Calculated properties

the reaction CH3N(CH)NH2* → CH3NCH* + NH2* on Ni(111) by optB88-vdW//rev-vdW-DF2 (remark: the same calculation in rev-vdW-DF2 missed its lab check) -> activation barrier from the adsorbed reactant 0.30 eV
gas-phase reaction Si(tBu)(OMe)3 → SiH(OMe)3 + Me2C=CH2 by r2SCAN-D4//PBE0-D3(BJ) (remark: not checked against measurements) -> activation enthalpy at 298 K (one step) 318.3 kJ/mol
amorphous In-Ga-Zn oxide (In:Ga:Zn = 1:1:2), O atom (bonded to 1 In, 1 Ga and 1 Zn; 2.53 Å from the defect) at an O vacancy (charge +2; the missing O was bonded to 1 In, 1 Ga and 2 Zn; nearest metals Zn at 2.4 Å, Zn at 2.4 Å, Ga at 2.6 Å, Zn at 3.3 Å and Ga at 3.4 Å) by DFT (r2SCAN) (remark: such values missed their lab check; a learned potential made the glass; includes a lasting rearrangement of the glass) -> quadrupole coupling C_Q of ¹⁷O 5.28 MHz, field-gradient asymmetry η 0.56
Zn_Ni at the Σ5 (310)[001] STGB of CsCl-type NiAl, on a Ni site at a distance of 2.0 Å from the grain boundary plane, 1 solute atom per 0.78 nm² of boundary by DFT (r2SCAN) (remark: not checked against measurements) -> segregation energy from a substitutional site in bulk NiAl (negative if bound) -0.22 eV
clean (0001) surface of ruthenium, C atom (in C12H10Mo; bonded to H and 2 C, and to Ru of the surface) of reacted Mo(C6H6)2 (split into C12H10Mo (on Ru) and 2 × H (on Ru)), coverage 0.99 × 10¹⁴ cm⁻² by RPBE ΔSCF on r2SCAN+rVV10 geometries (remark: not checked against measurements; other products may be lower) -> core-level C 1s binding-energy shift (relative to C bonded to H, 2 C and Mo in gaseous Mo(C6H6)2, after adding the adsorbate-free surface's work function) -0.68 eV
AlN (wurtzite), Mg content 16.7% and Hf content 16.7% of cation sites, fully relaxed, single Al₃₂Mg₈Hf₈N₄₈ SQS by r2SCAN+rVV10 -> density 4.789 g/cm³, effective polar phonon frequency (perpendicular to c) 610 cm-1, effective polar phonon frequency (along c) 504 cm-1
(100) surface of HfF₄, reaction Hf(acac)* + 3 F* → Hf vacancy + HfF3(acac)(g) at a top Hf atom (originally bonded to 6 F), simulation cell with a 1.52 nm² cross-section parallel to the surface by rev-vdW-DF2//r2SCAN+rVV10 (remark: not checked against measurements) -> desorption energy of the etch product 3.51 eV
amorphous Al2O3 with 7.2 OH per nm², surface O atom (bonded to H and 2 Al, and to Hf of the adsorbate; donating an H bond to O; 1.3 Å below the adsorbate-free surface's top heavy atom) beside intact adsorbed HfBr4, coverage 0.90 per nm² by r2SCAN ΔSCF on r2SCAN+rVV10 geometries (remark: its lab check passed, but had no case like this; one small patch, and a learned potential made the glass; the surface is metastable, as it has a lower form; a bond of the surface opens) -> core-level O 1s binding energy (from the vacuum level of the adsorbate-free surface, calibrated to one measured line) 537.31 eV, core-level O 1s binding-energy shift (relative to the substrate's own line) 1.27 eV, initial-state part of the O 1s shift (relative to the substrate's own line) 1.16 eV, final-state (screening) part of the O 1s shift (relative to the substrate's own line) 0.11 eV
dissociation of adsorbed HCl into adsorbed Cl and H on Si-terminated NiSi₂(111) by rev-vdW-DF2 -> Cl-H distance in the transition state (breaking bond) 1.53 Å, magnitude of the transition state's imaginary frequency (rigid slab) 763 cm-1, net Bader charge on the adsorbate in the transition state -0.27 e, zero-point correction to the forward barrier -0.09 eV
polar orthorhombic (Pca21) Hf₀.₅Zr₀.₅O₂ with Ca on 3.12% of the cation sites and compensating vacancies on 1.56% of the O sites, single-domain (001) epitaxial film at -2% in-plane biaxial strain, single Zr₁₆Hf₁₅CaO₆₃ SQS, 1 ∥ long axis, 3 ∥ polarization defined relative to the fluorite phase by DFT (LDA) (remark: not checked against measurements) -> elastic constant C44 88 GPa, elastic constant C55 95 GPa, elastic constant C66 136 GPa
reaction RhCl(PF₃)₂* + Si* → Rh(PF₃)₂* + SiCl* on the Rh(111) surface by harmonic transition-state theory on rev-vdW-DF2 (remark: this method missed its lab check on barriers; the saddle is only one stage's, and another may be higher; DFT didn't follow the whole path) -> log10 of the forward rate constant in s⁻¹ (200 °C, per site at unit coverages) 9.9, log10 of the forward rate constant in s⁻¹ (300 °C, per site at unit coverages) 10.4, log10 of the forward rate constant in s⁻¹ (400 °C, per site at unit coverages) 10.7, log10 of the backward rate constant in s⁻¹ (300 °C, per site at unit coverages) 8.6
zinc-blende Si₀.₅Ge₀.₅, native Si interstitial (Siᵢ), an ordered alloy, charge -1, spin 1/2, about C1 symmetry, nucleus: Si with 1 Si at 2.35 Å and 3 Ge at 2.41 Å, 4.34 Å from the atom with the most spin by DD-PBE0 on HSE06 geometries (remark: the state is in doubt; probably depends on the cell's size; the isotropic part lacks core polarization) -> isotropic ²⁹Si hyperfine coupling a -101 MHz, axial ²⁹Si hyperfine coupling b (A∥ = a + 2b) -2.36 MHz
InGaZnO₄ in a low-density amorphous state at 5.24 g/cm³, O atom (bonded to 1 In, 1 Ga and 1 Zn; 3.36 Å from the defect) at interstitial H (charge -1; as a hydroxyl; nearest metals Zn at 2.7 Å, In at 2.8 Å, Ga at 2.8 Å, In at 3.0 Å and Zn at 3.1 Å) by DFT (r2SCAN) (remark: not checked against measurements; a learned potential made the glass; metals trap two of the electrons, and in HSE06 such forms are almost never as stable as charge +1; includes a lasting rearrangement of the glass; without the cell's charged background, about 0.2 eV higher per unit of positive charge; with the core hole its sign may differ) -> initial-state O 1s binding-energy shift (relative to its element's mean in the defect-free film) -0.07 eV, initial-state O 1s binding-energy shift (relative to the same atom without the defect) -0.17 eV
monoclinic HfO2(010) between W(110) electrodes, O atom (bonded to 4 Hf at 2.10 to 2.35 Å; 3.9 Å into the monoclinic HfO2(010) from the electrode's outer plane) in a stack by PBEsol ΔSCF on r2SCAN geometries (remark: atoms' shifts narrowly missed their lab check; one small model of the interface; the shift's zero is unsure by a few tenths of an eV) -> core-level O 1s binding-energy shift (relative to the mean line 3 to 5.5 Å from the metal in the monoclinic HfO2(010)) 0.26 eV, initial-state part of the O 1s shift (relative to the mean line 3 to 5.5 Å from the metal in the monoclinic HfO2(010)) 0.38 eV, final-state (screening) part of the O 1s shift (relative to the mean line 3 to 5.5 Å from the metal in the monoclinic HfO2(010)) -0.12 eV
amorphous multicomponent oxide with In, Ga and Zn cations in a mole ratio of 3:1:2, O atom (bonded to 1 In, 1 Ga and 2 Zn; 2.37 Å from the defect) at an O vacancy (charge 0; the missing O was bonded to 3 In and 1 Zn; nearest metals Zn at 1.6 Å, In at 1.9 Å, In at 2.5 Å, In at 2.9 Å and In at 3.1 Å) by DFT (r2SCAN) (remark: not checked against measurements; a learned potential made the glass; it may ionize in a larger cell; with the core hole its sign may differ) -> initial-state O 1s binding-energy shift (relative to its element's mean in the defect-free film) 0.63 eV, initial-state O 1s binding-energy shift (relative to the same atom without the defect) 0.14 eV
reaction cyclo[CCCHCHCH]* → CHCHCHCC* on Ni-terminated δ-Ni2Si(100) (axes b < a < c) by r2SCAN+rVV10//rev-vdW-DF2 (remark: not checked against measurements) -> reaction energy (each species adsorbed separately) 0.66 eV